Simulation summary

PBE+U predicts that CaZnMn2O4 in Cmmm has an energy of the lowest non-altermagnetic order relative to the lowest altermagnetic order of 3.0 meV per magnetic atom, an average altermagnetic spin splitting of 0.047 eV and a largest altermagnetic band splitting of 0.24 eV.
r2SCAN+U predicts that Co2CrBr6 in Pnnm has an energy of the lowest non-altermagnetic order relative to the lowest altermagnetic order of 10.0 meV per magnetic atom, an average altermagnetic spin splitting of 0.062 eV and a largest altermagnetic band splitting of 0.32 eV.
BEEF-vdW predicts that CaReO3 in R-3c has an energy of the lowest non-altermagnetic order relative to the lowest altermagnetic order of 155.1 meV per magnetic atom and a largest altermagnetic band splitting of 0.15 eV.
PBE+U predicts that NiFeO(AsO4) in C2/c has an energy of the lowest non-altermagnetic order relative to the lowest altermagnetic order of 7.4 meV per magnetic atom, an average altermagnetic spin splitting of 0.084 eV and a largest altermagnetic band splitting of 0.42 eV.
DFT (PBEsol) predicts that LiCuFe2Te2Se2 in P222_1 has an energy of the lowest non-altermagnetic order relative to the lowest altermagnetic order of 89.4 meV per magnetic atom, an average altermagnetic spin splitting of 0.042 eV, a largest altermagnetic band splitting of 0.27 eV and a degree of spin polarisation of a current flowing in the best direction of 5 %.
DFT (PBE) predicts that ScFeC in P4_2/mmc has an energy of the lowest non-altermagnetic order relative to the lowest altermagnetic order of 3.0 meV per magnetic atom, an average altermagnetic spin splitting of 0.187 eV, a largest altermagnetic band splitting of 0.99 eV and a degree of spin polarisation of a current flowing in the best direction of 18 %.
r2SCAN meta-GGA predicts that copper(II) diselenite in C2/c has an energy of the lowest non-altermagnetic order relative to the lowest altermagnetic order of 0.0 meV per magnetic atom, an average altermagnetic spin splitting of 0.029 eV and a largest altermagnetic band splitting of 0.17 eV.
r2SCAN+U gives LiCo2O4 in Imma an energy of the lowest non-altermagnetic order relative to the lowest altermagnetic order of 2.2 meV per magnetic atom, an average altermagnetic spin splitting of 0.032 eV and a largest altermagnetic band splitting of 0.20 eV.
r2SCAN meta-GGA gives MnFe2SiN4 in Pmn2_1 an energy of the lowest non-altermagnetic order relative to the lowest altermagnetic order of 0.5 meV per magnetic atom, an average altermagnetic spin splitting of 0.025 eV and a largest altermagnetic band splitting of 0.13 eV.
r2SCAN+U gives CuCrF6 in P2/c an energy of the lowest non-altermagnetic order relative to the lowest altermagnetic order of 11.2 meV per magnetic atom, an average altermagnetic spin splitting of 0.040 eV and a largest altermagnetic band splitting of 0.16 eV.
r2SCAN+U predicts that cobaltic fluoride in C2/c has an energy of the lowest non-altermagnetic order relative to the lowest altermagnetic order of 28.5 meV per magnetic atom, an average altermagnetic spin splitting of 0.055 eV and a largest altermagnetic band splitting of 0.27 eV.
PBE+U predicts that NiFeO(PO4) in C2/c has an energy of the lowest non-altermagnetic order relative to the lowest altermagnetic order of 13.1 meV per magnetic atom, an average altermagnetic spin splitting of 0.096 eV and a largest altermagnetic band splitting of 0.42 eV.
PBE+U gives ZnCo4O5 in I-4 an energy of the lowest non-altermagnetic order relative to the lowest altermagnetic order of 0.2 meV per magnetic atom, an average altermagnetic spin splitting of 0.027 eV and a largest altermagnetic band splitting of 0.13 eV.
PBE+U gives ZnMnO2 in Pna2_1 an energy of the lowest non-altermagnetic order relative to the lowest altermagnetic order of 12.6 meV per magnetic atom, an average altermagnetic spin splitting of 0.013 eV and a largest altermagnetic band splitting of 0.10 eV.
r2SCAN meta-GGA predicts that Mn7Rh3 in I4_1md has an energy of the lowest non-altermagnetic order relative to the lowest altermagnetic order of 8.6 meV per magnetic atom, an average altermagnetic spin splitting of 0.097 eV, a largest altermagnetic band splitting of 0.98 eV and a degree of spin polarisation of a current flowing in the best direction of 16 %.